rev-vdW-DF2 predicts that cyclo[C(CCH2)CHCH(O)CHCHCH]* + O* → cyclo[C(CCH)CHCH(O)CHCHCH]* + OH* on Mo(111) (remark: not checked against measurements) has a ΔE_r (each adsorbed species calculated separately) of 0.30 eV.

RPBE//rev-vdW-DF2 predicts that Ru(C2H5)* → Ru(C2H4)* + H* on Ru(10-15) (remark: this method puts whole depositions too far uphill) has a ΔE_r (each adsorbed species calculated separately) of -0.37 eV.